First-principles data

At the r²SCAN molecular dynamics level, the recoil ejection of Ga from the surface of reconstructed amorphous InGaZnO$_{4}$ with OH (16.41 eV Ga recoil perpendicular to and away from the surface, site 1.74 Å below the outermost atom, 4 Ga–O surface bonds, cell area 1.16 nm², 0 K, one run) (remark: a learned potential made the glass) shows a Ga restoring force (t = 70.52 fs) of 2.40 eV/Å, a Ga restoring force (t = 87.02 fs) of 2.02 eV/Å, a Ga restoring force (t = 105.02 fs) of 1.46 eV/Å, a Ga restoring force (t = 124.52 fs) of 0.84 eV/Å and a Ga restoring force (t = 148.52 fs) of 0.33 eV/Å.